Simulation summary

formula	space group	case	method	remark	result
Pt₃Sc₂Mg₂	R3̄m, no. 166	-	LDA	-	DOS near EF (about ±0.2 eV) 0.529 states/eV per atom
Co₅Mo₃	Cmmm, no. 65	-	r²SCAN	-	ΔHf 0.23 eV/atom
FeIn₇P₈	Fmm2, no. 42	small pair separation	r²SCAN	doubtful: the cells may be in different spin or electronic states, so their differences needn't come from the stated change	pair binding energy (negative = bound) 1.646 eV
Rh₃IrP₈	P1, no. 1	-	GGA-PBEsol	-	average volume per atom 15.0 Å³ per atom
CoYGe	P4/nmm, no. 129	neutral Ge vacancy, supercell size: 24 atoms, reference: pure elements	N12	doubtful: it includes the strain energy of another functional's geometry	formation enthalpy 3.54 eV
Mo2O3	-	(10-11) film, about 10 Å thick, with S for the outermost O	GGA-PBEsol	-	mean distance to the closest neighbouring atom 2.034 Å; z_max − z_min of the atomic positions 11.09 Å; nearest-neighbor distance between a substituted site and the rest of the film 2.340 Å
B₅P₃AsSb	R3m, no. 160	S substitutional on P (site 3 of 3), sublattice concentration 1/12	PET-OMat-S (machine-learned potential)	-	substitution energy E_sub 1.56 eV
ZrPdIn5	P4/mmm	-	HSE	-	DOS near EF (about ±0.4 eV) 0.389 states/eV per atom
(100) Cs₂TeCl₄Br₂ surface	I4/mmm, no. 139	7.5 Å thick	HSEsol	-	electron affinity χ 3.44 eV
(100) AlZnLa surface	Pnma, no. 62	11.5 Å thick	HISS	-	computed band-gap energy 0.00 eV
Mg12In3Ga	P4/mmm	Al substituting for Mg (site 4 of 5), 1 in 48	r²SCAN	-	DOS near EF (about ±0.4 eV) 0.348 states/eV per atom
Ga₂In₂Se₃Te	Pm, no. 6	-	r²SCAN+D3(BJ)	-	harmonic average of the effective mass of holes over crystal directions 0.262 m₀; Hill-averaged shear modulus GH 17.01 GPa; Hill Young's modulus EH 42.12 GPa; Hill-averaged Poisson ratio 0.238